Computed values

trigonal RbScZnBr$_{6}$ (space group P312) by DFT-PBEsol => lowest optical phonon at the zone centre (negative if imaginary) 40.58 cm⁻¹, mean electronic relative permittivity 3.423, long-wavelength refractive index (mean over directions) 1.850, birefringence (extraordinary less ordinary index) -0.223
tetragonal Tl$_{4}$H$_{3}$F (space group I4/mmm) by DFT-PBEsol => lowest optical phonon at the zone centre (negative if imaginary) -725.8 cm⁻¹
hexagonal Ti$_{2}$S (space group P6$_{3}$/mmc) by optB88-vdW => lowest optical phonon at the zone centre (negative if imaginary) 118.8 cm⁻¹
Ba2LuSbO6 (space group Fm-3m) by DFT-r2SCAN => lowest optical phonon at the zone centre (negative if imaginary) 70.84 cm⁻¹, mean electronic relative permittivity 4.025, long-wavelength refractive index (mean over directions) 2.006, birefringence (extraordinary less ordinary index) 0.000
monoclinic GaAl$_{3}$N$_{3}$P (space group Cm), +3% biaxial strain in the (010) plane, other dimensions held by DFT-r2SCAN => lowest optical phonon at the zone centre (negative if imaginary) 141.1 cm⁻¹
TaMo2 (space group Cmcm) by PET-OMAD-S (machine-learned potential) => lowest optical phonon at the zone centre (negative if imaginary) 115.8 cm⁻¹
M'-GdTaO$_{4}$, +1% biaxial strain in the (001) plane by DFT-HSE06 => lowest optical phonon at the zone centre (negative if imaginary) 99.13 cm⁻¹
monoclinic HfMoSn$_{2}$S$_{8}$ (space group C2/m), +0.75% biaxial strain in the (010) plane by PET-OMat-S (machine-learned potential) => lowest optical phonon at the zone centre (negative if imaginary) -33.84 cm⁻¹
orthorhombic YGa (space group Cmcm) by SevenNet-l3i5 (machine-learned potential) => lowest optical phonon at the zone centre (negative if imaginary) 82.81 cm⁻¹
tetragonal CaPtN (space group P4$_{2}$/mmc), +1.5% biaxial strain in the (110) plane by PET-MAD-S 1.6 (machine-learned potential) => lowest optical phonon at the zone centre (negative if imaginary) 52.04 cm⁻¹
tetragonal Sr$_{2}$PtH$_{4}$ (space group I4/mmm), -1% biaxial strain in the (001) plane by DFT-r2SCAN => lowest optical phonon at the zone centre (negative if imaginary) 86.03 cm⁻¹
hcp Ru by N12 => lowest optical phonon at the zone centre (negative if imaginary) 195.2 cm⁻¹